{"compound": "AgHg₃Cl₃", "space_group": "P4/mmm", "method": "HSEsol, of the electrons alone, at long wavelengths", "birefringence": 1.365, "refractive index": 2.484}
{"compound": "MgZnSiO₄", "space_group": "Pnma", "method": "r²SCAN, of the electrons alone, at long wavelengths", "birefringence": 0.082, "refractive index": 1.743}
{"compound": "CuGaSi₂AsP₃", "space_group": "P1", "method": "r²SCANh, of the electrons alone, at long wavelengths", "birefringence": 0.034, "refractive index": 3.266}
{"compound": "IrTaO₄", "space_group": "P2₁2₁2", "method": "r²SCANh, of the electrons alone, at long wavelengths", "birefringence": 0.329, "refractive index": 2.673}
{"compound": "LuAG (Lu₃Al₅O₁₂)", "method": "PBE0, of the electrons alone, at long wavelengths", "birefringence": 0.000, "refractive index": 1.819, "experiment": "refractive index = 1.8423 (at 589 nm)"}
{"compound": "brannerite-type MgV₂O₆", "method": "r²SCAN, of the electrons alone, at long wavelengths", "birefringence": 0.381, "refractive index": 2.162}
{"compound": "ordered Rb₀.₇₅K₀.₂₅BaTiNbO₆", "space_group": "P3m1", "method": "r²SCAN, of the electrons alone, at long wavelengths", "birefringence": 0.009, "refractive index": 2.198}
{"compound": "Sc(C₂H₃O₃N₂)(OH)F", "space_group": "Cc", "method": "HSE06, of the electrons alone, at long wavelengths", "birefringence": 0.216, "refractive index": 1.589}
{"compound": "ordered K₀.₂₅Na₂.₇₅AlF₆", "space_group": "R3", "method": "r²SCAN, of the electrons alone, at long wavelengths", "birefringence": 0.000, "refractive index": 1.354}
{"compound": "LiI", "space_group": "I4/mmm", "method": "r²SCAN, of the electrons alone, at long wavelengths", "birefringence": 0.013, "refractive index": 1.927, "experiment": "LiI (NaCl type, Fm-3m): refractive index = 1.96 (single crystal, at 470 nm)"}
{"compound": "LiGa₂PS₂", "space_group": "Cmc2₁", "method": "r²SCANh, of the electrons alone, at long wavelengths", "birefringence": 0.201, "refractive index": 2.353}
{"compound": "Li₄Al₃Ti₃Nb₅O₂₅", "space_group": "Cm", "method": "r²SCAN, of the electrons alone, at long wavelengths", "birefringence": 0.056, "refractive index": 2.152}
{"compound": "Ca2Nb2O7", "space_group": "Pna21", "method": "r²SCAN, of the electrons alone, at long wavelengths", "birefringence": 0.077, "refractive index": 2.163, "experiment": "Ca2Nb2O7 (P21): refractive index = 2.16 (single crystal, middle principal value)"}
{"compound": "BeGaAsTe", "space_group": "R3m", "method": "r²SCAN, of the electrons alone, at long wavelengths", "birefringence": 0.046, "refractive index": 3.035}
{"compound": "CuAlAs₄", "space_group": "Pc", "method": "HSE06, of the electrons alone, at long wavelengths", "birefringence": 0.126, "refractive index": 3.280}
{"compound": "MnTiO₃-II", "method": "HSE06, on the structure from r²SCAN+U, of the electrons alone, at long wavelengths", "birefringence": 0.151, "refractive index": 2.279, "experiment": "MnTiO3 (pyrophanite): refractive index = 2.48 (at 589 nm, anisotropic crystal); MnTiO3 (pyrophanite, R-3): size of the birefringence = 0.27 (at 589 nm)"}